crystal & symmetry & case & functional & remark & result \\
\hline
CoCr2Se4 & C2/m & (110) surface, 3.4 Å film & r²SCAN+rVV10 & - & net moment 1.00 μB/atom \\
ZrAuCu & P-6m2 & (11-20) surface, 8.9 Å film & HSE & - & density of states within about 0.2 eV of the Fermi level 0.696 states/eV per atom \\
monoclinic niobium vanadium boride NbVB$_2$ & Pm & - & PET-MAD-S 1.6 (machine-learned potential) & - & energy of mixing from NbB and VB in the Cmcm structure 64.38 meV/atom \\
rhombohedral intermetallic CoPt$_2$Cu$_2$(11$\bar{2}$0) surface & R3m & 8.0 Å film & HSE & doubtful: it includes the strain energy of another functional's geometry & surface energy 1.80 J/m2 \\